{"compound": "orthorhombic Rh2CuNiAl2", "space_group": "Cmcm, orthorhombic", "method": "PBEsol", "density of electronic states g(E) within roughly 0.4 eV on either side of the Fermi level [states/eV per atom]": 0.552, "total-energy difference E − E(ordered Fmm2) [meV atom⁻¹]": -14.76}
{"compound": "Sb4SSe3Te2", "space_group": "R3m", "system": "-3% biaxial strain in the (0001) plane", "method": "rev-vdW-DF2", "remark": "doubtful: the gap is so narrow that the bands may be inverted", "direction-averaged hole mass mh (harmonic mean) [mₑ]": 0.547}